{"formula": "alpha-alumina", "case": "C_i", "xc": "r2SCAN with HSE06 band edges", "remark": "a lower state may be missing; the host's gap may be too narrow", "transition level above valence band (+2/0) [eV]": 4.56, "transition level below conduction band (+2/0) [eV]": 3.55, "transition level above valence band (0/-1) [eV]": 4.88, "transition level below conduction band (0/-1) [eV]": 3.23, "transition level above valence band (-1/-2) [eV]": 5.61, "transition level below conduction band (-1/-2) [eV]": 2.50}
{"formula": "wurtzite gallium nitride", "case": "Sn_Ga–Va_Ga complex, spin magnetic moments of 3 and 2 μB in charge states +1 and 0, respectively", "xc": "DD-r2SCAN", "remark": "the spin is unsure", "transition level above valence band (+1/0) [eV]": 1.18, "transition level below conduction band (+1/0) [eV]": 2.51}
{"formula": "4H-SiC", "sg": "P63mc", "case": "Cl on C's site, on the hexagonal site of C, net spin 0 μB at charge +1 and 1 μB at charge 0", "xc": "DD-r2SCAN", "remark": "the spin is unsure", "transition level above valence band (+1/0) [eV]": 2.59, "transition level below conduction band (+1/0) [eV]": 0.91}
{"formula": "cristobalite-like germanium diselenide", "sg": "I-42d", "case": "vanadium incorporated on the Ge sublattice", "xc": "DD-RSH-CAM", "remark": "less sure for a partly filled d or f shell; a charge may not be stable; this method missed its lab check", "transition level above valence band (-1/-2) [eV]": 2.55, "transition level below conduction band (-1/-2) [eV]": 0.33, "transition level above valence band (-2/-3) [eV]": 2.76, "transition level below conduction band (-2/-3) [eV]": 0.11}